r2SCAN+U gives IrCrBiO6 (P42nm) an absolute local spin moment on Cr including SOC of 2.36 μB, an absolute local spin moment on Ir including SOC of 0.40 μB and a net μ_spin (SOC) of 2.00 μB per formula unit. DFT (r2SCAN) predicts that NpAgLi2S4 (P2/m) has a magnetic moment of 0.25 Bohr magnetons per atom. DFT (r2SCAN) gives Pd8CrMg2 (C2/m) a density of states at the Fermi energy of 0.72 per eV per atom. r2SCAN+rVV10 gives Bi4Au4Ba (P42/nmc) a resistivity × MFP, worst axis of 34.6 ×10⁻¹⁶ Ω m².